First-principles data

compound	symmetry	system	method	remark	result
α-cristobalite SiO2(101) with 4.9 single silanols per nm²	-	band of the bend of OH bonded to Si (mixed with the Si-O stretch of OH bonded to Si; motion of the slab's own bonds; one mode per cell) at the reacting site before the step O-H* + Hf(OEt)4 → O-Hf(OEt)3* + EtOH, 1.6 nm² cell	r2SCAN+rVV10	such values missed their lab check in r2SCAN+rVV10	harmonic normal-mode frequency 983 cm-1
elemental silicon	-	S_{Si}–Pt_{Si} center, charge -2, C1 symmetry, local vibrational mode: the highest of 2, an asymmetric Si-S-Si stretch	RPBE at r2SCAN's lattice	-	harmonic vibrational frequency (64-site supercell, single k-point) 570 cm-1
3C-SiC	F-43m	interstitial C, 3C polytype, charge +1, D2 but nearly D2d symmetry, local vibrational mode: the only one, mainly a stretch of C-C	PBEsol at r2SCAN's lattice	-	mode frequency (harmonic) 1562 cm-1
C-type scandium sesquioxide	-	H_{i}–Zr_{Sc} center, charge 0, C1 symmetry, local vibrational mode: the 2nd highest of 3	DFT (r2SCAN)	-	mode frequency (harmonic) 1277 cm-1; harmonic vibrational frequency (80-site supercell, single k-point) 1323 cm-1; ω_harm (defect H → D) 919 cm-1